Computed values

Task: estimate the rVV10 result for C20H12F2N4O4 (space group Cc) (remark: doubtful: the cells may differ in a second way, such as a distortion that only some of them made, so their differences needn't come from the stated change).
Answer: hole conductivity effective mass (directional harmonic mean) 7.412 m₀

Q: What does PBEsol+DMFT give for FePtSi (space group P63/mmc) (in the FeNiSi lattice)?
A: The theoretical energy band gap is 0.00 eV.

Task: estimate the PET-MAD-S 1.6 (machine-learned potential) result for BeCd5S4Te2 (space group P3m1).
Answer: V/N 26.3 Å^3/atom

Task: estimate the HSE06 hybrid DFT result for La2NiTiO6 (space group R-3) (remark: not the ground state).
Answer: magnetization M 0.20 Bohr magnetons per atom

Task: estimate the HSE06 hybrid DFT result for FePd2Zn (space group I4/mmm) (90° spiral magnetic order).
Answer: theoretical energy band gap 0.00 eV

Task: estimate the DFT (PBEsol) result for Ti3Co2Cu2 (space group I4/mmm) (P = 3 GPa).
Answer: V/N 12.6 Å^3/atom

Q: What does DFT (PBEsol) give for La2Ni4Al3Si (space group P-4m2) (in the La2Pd4Al3Si lattice)?
A: The theoretical energy band gap is 0.00 eV.

Q: What does rVV10 give for As4SeS2 (space group R-3m)?
A: The heat of formation is -0.10 eV per atom.